First-principles data

Within PBEsol, ordered Sn$_{0.25}$Si$_{0.75}$O$_{2}$ (Immm) is found to have a density of 5.122 g/cm³, a mean distance to the nearest neighbour of 1.804 Å, a lattice constant a of 5.661 Å, a lattice constant b of 6.058 Å, a lattice constant c of 6.257 Å and a mean distance from Si to its 6 nearest neighbours of 1.819 Å.
A (001) slab of aragonite (CCaO$_{3}$) (t$_{film}$ = 11.9 Å) was studied in HISS, where its ionization potential equals 6.95 eV.
Pd substituting for Sb in Sb2Se2Te (R-3m) (1 in 14) was studied in r2SCAN+rVV10, where its lattice constant a equals 4.085 Å, its lattice constant c equals 29.37 Å, its mean distance from the doped site to its 6 nearest neighbours equals 2.733 Å and its change in volume per atom equals -2.829 %.
The (10-10) surface of MgAu4CuAl2 (R-3m) (6.4 Å film) was studied in vdW-DF3-opt1 (remark: doubtful: the cells may differ in a second way, such as a distortion that only some of them made, so their differences needn't come from the stated change), where its work function equals 4.63 eV.
Within r2SCAN, Cr$_{2}$Cu$_{2}$S$_{6}$Sb (C2/m) is found to have a transverse speed of sound in a polycrystal of 2.084 km/s and an elastic Debye temperature of 252.0 K.
A neutral native Ge interstitial (Ge$_{\mathrm{i}}$) in C$_{3}$Ge$_{2}$Si$_{3}$ (Amm2) (simulation box of 32 atoms) was studied in PBEsol, where its largest shift of a host atom equals 1.174 Å.
Within r2SCAN+SOC, GaPdZr$_{2}$ (P4/mmm) is found to have a formation energy of -0.61 eV per atom.
Within PBEsol, a Zn-on-Co substitution (Zn$_{\mathrm{Co}}$) in AlCo$_{2}$Mn (Fm$\bar{3}$m) (sublattice concentration 1/16) is found to have a density of states within about 0.4 eV of the Fermi level of 0.667 states/eV per atom, a spin polarisation near the Fermi level of 55.28 %, a net spin moment of the cell of 31.89 μB and a largest spin moment on one atom of 2.615 μB.
the (110) CuGa$_{2}$Pd$_{3}$ surface (P4/mmm) (t$_{film}$ = 6.6 Å) was studied in r2SCAN, where its mean distance to the nearest neighbour equals 2.559 Å, its distance between the film's outermost nuclei equals 4.744 Å and its shortest distance between two atoms equals 2.495 Å.
the (110) F$_{8}$Zn$_{2}$Zr surface (C2/m) (t$_{film}$ = 11.2 Å) was studied in r2SCAN, where its ionization potential equals 9.04 eV.
Ni substituting for Cu in SrAuCuSi2 (I-4m2) (1 in 5) was studied in r2SCAN, where its lattice constant a equals 4.281 Å, its lattice constant c equals 10.08 Å, its mean distance from the doped site to its 4 nearest neighbours equals 2.416 Å and its change in volume per atom equals -0.474 %.
Within PBEsol, Y substituting for Pb in PbO2 (Pnma) (1 in 8) is found to have a density of states within about 0.4 eV of the Fermi level of 0.806 states/eV per atom.
Within r2SCAN, a neutral Cu-on-Ge antisite (site 1 of 2) in Ba2CuGe3 (Fmmm) (24-atom cell) is found to have a mean outward shift of the defect site's first shell of neighbours of -0.024 Å and a largest shift of a host atom of 0.063 Å.
Within PBEsol, Ge substituting for Si (5-fold site) in La2VIr4Si3 (P-4m2) (1 in 9) (remark: doubtful: it relaxed to a cell whose proportions differ from the given one's by over 8%) is found to have a density of states within about 0.4 eV of the Fermi level of 0.686 states/eV per atom, a spin polarisation near the Fermi level of -0.47 %, a net spin moment of the cell of 0.381 μB and a largest spin moment on one atom of 0.086 μB.
A neutral La-on-Rh antisite defect (La$_{\mathrm{Rh}}$) in GeLa$_{2}$Rh$_{3}$ (R$\bar{3}$m) (simulation box of 24 atoms) was studied in HSE12, where its density of states within about 0.4 eV of the Fermi level equals 0.389 states/eV per atom.
Co$_{6}$NbTa$_{6}$ (R$\bar{3}$m) was studied in r2SCAN, where its bulk modulus equals 243 GPa.
Within HSE06, a Si-on-As substitution (Si$_{\mathrm{As}}$) (site 1 of 2) in As$_{2}$Ga$_{3}$In$_{3}$P$_{4}$ (P1) (sublattice concentration 1/6) is found to have a substitution energy of 2.00 eV.
Within r2SCAN, the (101) Fe$_{4}$RhZr$_{5}$ surface (P4/mmm) (t$_{film}$ = 12.4 Å) (remark: doubtful) is found to have a work function of 3.89 eV.
Pd$_{4}$TiV (C2/m) was studied in r2SCAN, where its volume equals 14.6 Å³ per atom.
Within r2SCAN, a B-on-Si substitution (B$_{\mathrm{Si}}$) (site 1 of 2) in ordered Mg$_{0.5}$Cd$_{0.5}$SiP$_{2}$ (I$\bar{4}$) (sublattice concentration 1/8) is found to have a lattice constant a of 5.682 Å, a lattice constant c of 10.14 Å, a mean distance from the doped site to its 4 nearest neighbours of 2.016 Å and a change in volume per atom of -2.580 %.
the (110) CoFe$_{3}$MnNi surface (P4mm) (t$_{film}$ = 3.5 Å) was studied in MACE-MPA-0 (machine-learned potential), where its surface energy equals 2.20 J/m².
Within optB88-vdW, a Li-on-Mg substitution (Li$_{\mathrm{Mg}}$) (next to 10 Mg and 2 Sb) in Mg$_{14}$SbSi (P$\bar{6}$m2) (Li doping level: 2.38%) is found to have a density of states within about 0.4 eV of the Fermi level of 0.349 states/eV per atom.
Within r2SCAN+SOC, a tetragonal Ru3PtGeSi3(110) slab (P4mm) (8.5 Å thick) (remark: doubtful) is found to have a density of states within about 0.2 eV of the Fermi level of 0.360 states/eV per atom.
Within r2SCAN+rVV10, a neutral Co-on-Ru antisite defect (Co$_{\mathrm{Ru}}$) (site 1 of 4) in Al$_{8}$CoRu$_{7}$ (Cmmm) (32-atom host supercell, chemical potentials taken from the elemental phases) is found to have a formation energy of 0.33 eV.
A Ga-on-Si substitution (Ga$_{\mathrm{Si}}$) in Ag$_{2}$S$_{3}$Si (Cmc2$_{1}$) (sublattice concentration 1/6) was studied in HSE06, where its theoretical widest gap near the Fermi level equals 2.248 eV and its theoretical gap between filled and empty levels equals 0.000 eV.
Li4SrBi2 (R-3m) was studied in HSE06, where its mean electron effective mass equals 0.32 electron masses.
Within HSE06, Ni$_{2}$P$_{3}$Zr$_{2}$ (P$\bar{1}$) is found to have a density of states within about 0.4 eV of the Fermi level of 0.292 states/eV per atom.
ordered Li$_{2}$ZnSi$_{0.5}$Ge$_{0.5}$S$_{4}$ (C2) was studied in HSE06, where its theoretical band gap equals 4.05 eV.
Within HSE06, a (110) surface slab of Ge$_{2}$Pt (thickness ≈ 11 Å, Pd substituted for the outermost Pt) is found to have a theoretical band gap of 0.00 eV.
A neutral He interstitial defect (He$_{\mathrm{i}}$) in Ba$_{5}$Ca (P4/mmm) (simulation box of 24 atoms) was studied in r2SCAN, where its density of states within about 0.4 eV of the Fermi level equals 1.393 states/eV per atom.
CuGaNSr (P4/nmm) was studied in OFR2, where its density of states within about 0.4 eV of the Fermi level equals 0.294 states/eV per atom.
Within HSE06, the (0001) surface of Mn (P63/mmc) (9.9 Å film) is found to have a density of states within about 0.2 eV of the Fermi level of 0.587 states/eV per atom.